Simulation summary

TiNbO4 (No. 119), (100) facet, 3.9 Å thick film
functional: DFT (PBEsol)
remark: doubtful: it includes the strain energy of another functional's geometry
surface energy per unit area: 0.61 J/m²

InAlSbAs (No. 156), (11-20) facet, 10.9 Å thick film
functional: DFT (PBE)
CBM depth below vacuum: 4.13 eV

Sn3GeSe8 (No. 164), Ga_Sn center (site 1 of 2), site fraction 1/9
functional: PET-OMat-S+D3(BJ) (machine-learned potential)
substitution energy E_sub: 0.34 eV

Ti3Ag (No. 221), (111) facet, 4.7 Å thick film
functional: DFT (r2SCAN)
surface energy per unit area: 1.84 J/m²

MgZn3O4 (No. 38), (010) facet, 11.9 Å thick film
functional: PET-OMat-S (machine-learned potential)
surface energy per unit area: 2.46 J/m²

WNbS2Te2 (No. 156)
functional: DFT (LDA)
calculated band gap E_g: 0.00 eV

ferroelectric orthorhombic hafnium dioxide
functional: PBE0@PBE
calculated minimum direct band gap: 7.218 eV
observed: HfO2 (phase not stated): smallest direct gap 5.9 eV

PtFe (No. 12), neutral V_Fe center, 32-atom supercell
functional: DFT (PBE)
mean radial shift ⟨Δr⟩ of the defect's first neighbours (negative if inward): -0.008 Å
largest displacement magnitude among host-lattice atoms: 0.032 Å

PtPdGe2 (No. 11), (010) facet, 3.6 Å thick film
functional: DFT (PBEsol)
average nearest-neighbour interatomic distance: 2.503 Å
slab thickness between the outermost nuclei: 2.784 Å
shortest interatomic distance: 2.490 Å

Si2C (disilicon carbide) (No. 44), (100) facet, 4.8 Å thick film
functional: DFT (PBE)
average nearest-neighbour interatomic distance: 1.941 Å
slab thickness between the outermost nuclei: 4.282 Å
shortest interatomic distance: 1.814 Å

Li2TaNbO6 (No. 146), neutral V_Li center (site 1 of 2), 40-atom supercell
functional: HSEsol
calculated width of the largest electronic gap close to E_F: 4.344 eV
calculated gap between the highest occupied and lowest unoccupied levels: 0.000 eV
net spin magnetic moment per cell: 1 μ_B
largest atomic spin magnetic moment: 0.166 μ_B

Rh2SiGe (No. 26), (010) facet, 19.3 Å thick film
functional: DFT (PBEsol)
work function φ: 4.65 eV

Li2ZrMoO6 (R-3)
functional: MACE-MPA-0 (machine-learned potential)
volume: 11.4 Å³/atom

indium(III) antimonide-I, neutral V_Sb center, 32-atom supercell
functional: DFT (PBE)
calculated width of the largest electronic gap close to E_F: 0.201 eV
calculated gap between the highest occupied and lowest unoccupied levels: 0.000 eV
observed: undoped InSb (sphalerite, F-43m): band gap 0.18 eV (at Γ)

WSeTe (No. 186)
functional: CHGNet 0.3.0+D3(BJ) (machine-learned potential)
volume: 22.2 Å³/atom

CoWP (No. 62), (001) facet, 6.7 Å thick film
functional: DFT (r2SCAN)
remark: doubtful: it includes the strain energy of another functional's geometry
surface energy per unit area: 2.58 J/m²

Bi3SbSe3Te3 (No. 8), sheet, 1-layer
functional: DFT (LDA)
electron band mass: 0.10 m0

IrMoO5 (Amm2)
functional: PET-OMAD-S (machine-learned potential)
volume: 12.9 Å³/atom

Si4C (No. 8), neutral V_Si center (site 8 of 8), 30-atom cell, Si-rich growth conditions
functional: DFT (r2SCAN)
remark: doubtful: it includes the strain energy of another functional's geometry
E_f: 1.42 eV

Ta2O5 (tantalum(V) oxide) (No. 65), (010) facet, 6.5 Å thick film
functional: WC
CBM depth below vacuum: 3.99 eV
observed: Ta2O5 (phase not stated): electron affinity 3.3 eV

GaAlP2 (No. 160), As_P center (next to 3 Al and 1 Ga), in-plane biaxial strain of -2.4%, (0001) orientation (pseudocubic {111}), 1-in-16 substitution
functional: DFT (PBEsol)
lattice parameter a: 3.765 Å
c-axis lattice parameter: 38.40 Å
average distance from the impurity site to the 4 nearest atoms: 2.393 Å
atomic volume change ΔΩ/Ω_0: 0.370 %

SrAu5 (No. 191), neutral V_Au center (6-fold site), 36-atom cell, Au-rich growth conditions
functional: DFT (r2SCAN)
remark: doubtful: it includes the strain energy of another functional's geometry
E_f: 0.33 eV

CdI2-type platinum(IV) oxide, Cl_O center, site fraction 1/18
functional: MACE-MPA-0+D3(BJ) (machine-learned potential)
substitution energy E_sub: 1.15 eV

HfTiSi4 (Amm2), (010) surface, 3.6 Å film
functional: DFT (PBE)
surface energy per unit area: 1.93 J/m²